Calculated properties

We ran PBE on copper tantalum oxide (Cu2Ta4O11) (P1) (no spin) and found that its theoretical minimum direct energy gap is 1.29 eV.